Calculated properties

1. Mo (110), bare, MoCl5 adsorbed on a full inhibitor layer of butylamine (bound by BuNH2 → C4H10N* + ½ H2; 5.9 per nm²), A = 1.54 nm² per cell: optB88-vdW//r²SCAN+rVV10 (remark: not checked against measurements; it binds more strongly between the inhibitors; the adsorbed precursor is ionized, so this holds only at about one per cell) molecular adsorption energy (negative if bound) -1.56 eV
2. bare TiN(100) slab, bis(ethylcyclopentadienyl)ruthenium adsorbed on a full inhibitor layer of butanethiol (bound by BuSH → C4H9S* + ½ H2; 5.6 per nm²), less one molecule per cell,, A = 1.78 nm² per cell: rev-vdW-DF2//r²SCAN+rVV10 (remark: not checked against measurements; the reference layer relaxed to a lower form) molecular adsorption energy (negative if bound) -0.56 eV
3. a-Al₂O₃ with a surface OH coverage of 7.2 per nm², 1-hexyne adsorbed, A = 1.11 nm² per cell: HSE06-D3(BJ)//r²SCAN+rVV10 (remark: not checked against measurements; includes a surface proton's move; one patch of a glass that a learned potential made; the slab has a lower form) molecular adsorption energy (negative if bound) -0.97 eV
4. model native oxide of Mo: a-MoO₃, 4.1 OH nm⁻², tricarbonyl(trimethylenemethane)ruthenium adsorbed on a full inhibitor layer of 3-hexyne (bound by hexyne + H* → C6H11*; 2.7 per nm²), A = 1.46 nm² per cell: optB88-vdW//r²SCAN+rVV10 (remark: not checked against measurements; one patch of a glass that a learned potential made) molecular adsorption energy (negative if bound) -0.71 eV
5. a-SiO₂ with a surface OH coverage of 4.1 per nm², (cyclopentadienyl)tris(dimethylamido)hafnium adsorbed on a full inhibitor layer of butyl(dimethylamino)dimethylsilane (bound by SiMe2(nBu)(NMe2) + H* → SiC6H15* + C2H7N; 2.1 per nm²), A = 1.45 nm² per cell: rev-vdW-DF2//r²SCAN+rVV10 (remark: not checked against measurements; one patch of a glass that a learned potential made; the slab has a lower form) molecular adsorption energy (negative if bound) -0.71 eV
6. Cu2O(100) with 5.6 bridging OH per nm² (a model of copper's native oxide), TiCl4 adsorbed, 1.43 nm² cell: r²SCAN+rVV10 (remark: not checked against measurements; includes a rearrangement of the surface) molecular adsorption energy (negative if bound) -1.32 eV
7. amorphous Si₃N₄ with 4.3×10¹⁴ cm⁻² NH₂ and 4.3×10¹⁴ cm⁻² NH, MoOF4 adsorbed on a full inhibitor layer of acetic acid (bound by AcOH + NH2* → C2H3O2* + NH3; 4.3 per nm²), A = 1.16 nm² per cell: HSE06-D3(BJ)//r²SCAN+rVV10 (remark: not checked against measurements; one patch of a glass that a learned potential made; the slab has a lower form) molecular adsorption energy (negative if bound) -1.22 eV
8. clean C54-TiSi₂(001) surface, MoOCl4 adsorbed, A = 1.57 nm² per cell: rev-vdW-DF2//r²SCAN+rVV10 (remark: not checked against measurements; a lower, reacted state exists; the slab has a lower form) molecular adsorption energy (negative if bound) -6.35 eV
9. Pt (111), bare, tetrakis(dimethylamido)hafnium adsorbed on a full inhibitor layer of bis(dimethylamino)dimethylsilane (bound by SiMe2(NMe2)2 → SiC6H17N2* + ½ H2; 1.2 per nm²), A = 1.67 nm² per cell: r²SCAN+rVV10 (remark: not checked against measurements) molecular adsorption energy (negative if bound) -1.64 eV
10. Ru (0001), bare, bis(cyclopentadienyl)ruthenium adsorbed on a full inhibitor layer of 3-hexyne (bound by hexyne → C6H9* + ½ H2; 3.2 per nm²), A = 1.57 nm² per cell: optB88-vdW//r²SCAN+rVV10 (remark: not checked against measurements) molecular adsorption energy (negative if bound) -0.79 eV
11. a-TiO₂ with a surface OH coverage of 4.1 per nm², methoxo(methyl)bis(methylcyclopentadienyl)hafnium adsorbed, A = 1.46 nm² per cell: r²SCAN+rVV10 (remark: not checked against measurements; one patch of a glass that a learned potential made) molecular adsorption energy (negative if bound) -1.63 eV
12. a-HfO₂ with 6.7 F/nm², MoF6 adsorbed, A = 1.19 nm² per cell: HSE06-D3(BJ)//r²SCAN+rVV10 (remark: not checked against measurements; includes a rearrangement of the surface; one patch of a glass that a learned potential made; the slab has a lower form) molecular adsorption energy (negative if bound) -1.49 eV
13. m-ZrO₂(1̄11) hydroxylated with 4.5 bridging OH nm⁻², aniline adsorbed, A = 1.33 nm² per cell: rev-vdW-DF2//r²SCAN+rVV10 (remark: not checked against measurements; includes a rearrangement of the surface) molecular adsorption energy (negative if bound) -1.47 eV
14. unpassivated, adsorbate-free p(2x2) Si₀.₅Ge₀.₅(100) with buckled surface dimers, GeH4 adsorbed, A = 1.22 nm² per cell: r²SCAN+rVV10 (remark: not checked against measurements; one random arrangement of the alloy) molecular adsorption energy (negative if bound) -0.49 eV
15. W (110), bare, pentakis(dimethylamido)tantalum adsorbed on a full inhibitor layer of (dimethylamino)trimethylsilane (bound by SiMe3(NMe2) → SiC5H14N* + ½ H2; 2.0 per nm²), less one molecule per cell,, A = 1.48 nm² per cell: rev-vdW-DF2//r²SCAN+rVV10 (remark: not checked against measurements; its electronic state is in doubt) molecular adsorption energy (negative if bound) -1.14 eV
16. Cu (111), bare, bis(ethylcyclopentadienyl)ruthenium adsorbed on a full inhibitor layer of trichloro(propyl)silane (bound by Si(nPr)Cl3 → SiC3H7Cl2* + Cl*; 2.0 per nm²), less one molecule per cell,, A = 1.48 nm² per cell: optB88-vdW//r²SCAN+rVV10 (remark: not checked against measurements) molecular adsorption energy (negative if bound) -1.39 eV
17. clean p(2×2)-reconstructed Si(100) surface with asymmetric dimers, SiHCl3 adsorbed, A = 1.18 nm² per cell: r²SCAN+rVV10 molecular adsorption energy (negative if bound) -0.42 eV
18. Co (0001), bare, tricarbonyl(trimethylenemethane)ruthenium adsorbed on a full inhibitor layer of butanethiol (bound by BuSH → C4H9S* + ½ H2; 6.1 per nm²), less one molecule per cell,, A = 1.47 nm² per cell: r²SCAN+rVV10 (remark: not checked against measurements) molecular adsorption energy (negative if bound) -0.49 eV
19. wurtzite CoO(0001) with 5.7 bridging OH per nm² (a model of cobalt's native oxide), bis(cyclopentadienyl)dimethylhafnium adsorbed, 1.40 nm² cell: HSE06-D3(BJ)//r²SCAN+rVV10 (remark: not checked against measurements) molecular adsorption energy (negative if bound) -0.86 eV